DFT results

| formula | system | functional | remark | result |
|---|---|---|---|---|
| hydroxylated wurtzite ZnO(0001) (5.6 bridging OH/nm²) | C atom (in C4H10AlO; bonded to 3 H and C; one of 2 alike) of the adsorbed product of the step O-H* + AlMe2(OiPr) → O-AlMe(OiPr)* + CH4, adsorbed at a surface density of 0.92 × 10¹⁴ per cm² | HSE06 ΔSCF on r²SCAN+rVV10 geometries | its lab check passed, but had no case like this; the slab has an unscreened polarization field; the slab's own field lowers the top's lines by roughly 0.2 eV against the substrate's; the product may have lower forms | C 1s binding energy (referenced to the vacuum level of the adsorbate-free surface, calibrated to one measured line) 288.35 eV |
| surface-hydroxylated m-ZrO2(-111) (4.5 OH_br/nm²) | C atom (bonded to H, N and 2 C; C-N 1.48 Å, C-C 1.53 to 1.54 Å) of intact adsorbed SiH3(NiPr2), adsorbed at a surface density of 0.75 × 10¹⁴ per cm² | r²SCAN ΔSCF on r²SCAN+rVV10 geometries | its lab check passed, but had no case like this; a bond of the surface opens | C 1s binding energy (referenced to the vacuum level of the adsorbate-free surface, calibrated to one measured line) 289.89 eV |
| clean (101)-oriented anatase-type TiO2 surface | C atom (bonded to H and 2 C; one of 4 alike) of intact adsorbed benzotriazole, adsorbed at a surface density of 0.86 × 10¹⁴ per cm² | PBEsol ΔSCF on r²SCAN+rVV10 geometries | its lab check passed, but had no case like this | C 1s binding energy (referenced to the vacuum level of the adsorbate-free surface, calibrated to one measured line) 290.46 eV |
| clean monoclinic HfO2(001) surface | C atom (in C2H5O; bonded to 2 H, O and C) of reacted Si(OEt)4 (split into C6H15O3Si (on Hf and O) and C2H5O (on Hf)), adsorbed at a surface density of 0.95 × 10¹⁴ per cm² | PBEsol ΔSCF on r²SCAN+rVV10 geometries | its lab check passed, but had no case like this; the surface is metastable, as it has a lower form; other products may be lower | C 1s binding energy (referenced to the vacuum level of the adsorbate-free surface, calibrated to one measured line) 291.75 eV |
| (101) face of alpha-cristobalite SiO2 carrying 4.9 hydroxyls per square nanometre as single silanols | C atom (in a molecule with no bond to the surface; bonded to O and Co; one of 6 alike) of intact adsorbed dicobalt hexacarbonyl tert-butylacetylene, adsorbed at a surface density of 0.61 × 10¹⁴ per cm² | PBEsol ΔSCF on r²SCAN+rVV10 geometries | its lab check passed, but had no case like this; less sure, as electrons probably drifted into a level that the hole pulls down | C 1s binding energy (referenced to the vacuum level of the adsorbate-free surface, calibrated to one measured line) 292.84 eV |
| chlorinated (0001) surface of α-Al2O3 carrying 5.1 terminal (singly bonded) Cl and 5.1 bridging OH per nm² | C atom (in C2H5Zn; bonded to 3 H and C) of the adsorbed product of the step O-H* + ZnEt2 → O-ZnEt* + C2H6, adsorbed at a surface density of 0.73 × 10¹⁴ per cm² | r²SCAN ΔSCF on r²SCAN+rVV10 geometries | its lab check passed, but had no case like this; the product may have lower forms | C 1s binding energy (referenced to the vacuum level of the adsorbate-free surface, calibrated to one measured line) 289.94 eV |
| Ru(0001), with a quarter layer of O in hcp hollows (2×2) | C atom (bonded to 3 H and C; C-C 1.53 Å; one of 3 alike) of intact adsorbed Hf(NEtMe)4, coverage 0.57 per nm² | PBEsol ΔSCF on r²SCAN+rVV10 geometries | its lab check passed, but had no case like this; the hole is probably overscreened in this small cell; a charge-transfer final state, so the main line may lie higher | C 1s core-level binding energy relative to EF (calibrated against one experimental peak) 285.64 eV |
| dimerized Si(100) (2×1) fully covered by OH/H pairs, one per dimer, with the OH groups in line along one side of the row | C atom (in a molecule with no bond to the surface; bonded to H and 2 C; one of 4 alike) of intact adsorbed benzotriazole, adsorbed at a surface density of 0.85 × 10¹⁴ per cm² | r²SCAN ΔSCF on r²SCAN+rVV10 geometries | its lab check passed, but had no case like this; the surface is metastable, as it has a lower form | C 1s binding energy (referenced to the vacuum level of the adsorbate-free surface, calibrated to one measured line) 289.99 eV |
| pristine tungsten (110) substrate | C atom (in C5H5; bonded to H and 2 C, and to W of the surface; C-C 1.47 to 1.49 Å, C-surface W 2.13 Å; one of 2 alike) of the adsorbed product of the step CoCp2 → Co(C5H5)* + C5H5*, adsorbed at a surface density of 0.88 × 10¹⁴ per cm² | PBEsol ΔSCF on r²SCAN+rVV10 geometries | its lab check passed, but had no case like this; the product may have lower forms | C 1s core-level binding energy relative to EF (calibrated against one experimental peak) 283.82 eV |
| β-Si3N4(0001) (6.0 NH2/nm², 6.0 NH/nm²) | C atom (in a molecule with no bond to the surface; bonded to 3 H and C; one of 4 alike) of intact adsorbed SiH2(NEt2)2, adsorbed at a surface density of 0.67 × 10¹⁴ per cm² | HSE06 ΔSCF on r²SCAN+rVV10 geometries | its lab check passed, but had no case like this | C 1s binding energy (referenced to the vacuum level of the adsorbate-free surface, calibrated to one measured line) 289.27 eV |
| bare Cu(110) | C atom (in C2H5; bonded to 2 H and C, and to 2 Cu of the surface) of the adsorbed product of the step ZnEt2 → ZnEt* + Et*, coverage 0.93 per nm² | r²SCAN ΔSCF on r²SCAN+rVV10 geometries | its lab check passed, but had no case like this; the product may have lower forms | C 1s core-level binding energy relative to EF (calibrated against one experimental peak) 283.43 eV |
| clean (0001) surface of hexagonal La2O3 | C atom (bonded to 3 H and C; one of 2 alike) of intact adsorbed iPrOH, adsorbed at a surface density of 0.83 × 10¹⁴ per cm² | PBEsol ΔSCF on r²SCAN+rVV10 geometries | its lab check passed, but had no case like this; a little less sure, as it converged slowly | C 1s binding energy (referenced to the vacuum level of the adsorbate-free surface, calibrated to one measured line) 289.54 eV |